Compound, Space group, Case, Method, Result
GaLa2P, Cmcm, -, "r²SCAN, harmonic", "minimum optical phonon frequency at q = 0 (r2SCAN, imaginary given as negative) 44 cm-1; ω_max(Γ) (r2SCAN, no LO-TO splitting) 253 cm-1; r2SCAN frequency of the softest cell-doubling mode (imaginary shown as negative) 26 cm-1; max. imag. phonon freq. (r2SCAN, listed as negative, 0 if none) 0 cm-1; highest r2SCAN phonon frequency 260 cm-1; r²SCAN mean phonon frequency 134 cm-1"
Hf3Ni8Zn5, Pm-3m, -, GGA-PBEsol, magnetic moment per atom 0.00 Bohr magnetons per atom
CuGa2AsSe2, I-4m2, -, r²SCAN, atomic volume 22.1 Å³/atom
B2Ge2O7, C2/m, -, AFQMC on cohesion (with the RPA's size correction), AFQMC cohesive energy 5.63 eV atom⁻¹; correlation share of E_coh 37 %
AlCo3U2, R-3m, -, r²SCAN, magnetic moment per atom 0.50 Bohr magnetons per atom
BaB3C2N, C2, (001) surface, r²SCAN, work function 2.07 eV
Ag10Cu8Mg2O15, I41/a, -, r²SCAN+rVV10, density 6.75 g/cc; energy relative to the most stable decomposition products 75 meV atom⁻¹; cohesive energy (E_coh) 3.90 eV atom⁻¹; electronic density of states at the Fermi level N(E_F) 0.00 per eV per atom
ZrTi2N4, C2/c, -, r²SCAN, calculated E_gap 0.47 eV